Q: What does r²SCAN give for F diffusion along the Σ3(111)[11̄0] symmetric tilt GB in bcc Mo (remark: this method missed its lab check)?
A: The energy of the substitutional F above the most stable state of F there is 0.26 eV and the energy of the interstitial F above the most stable state of F there is 0.00 eV.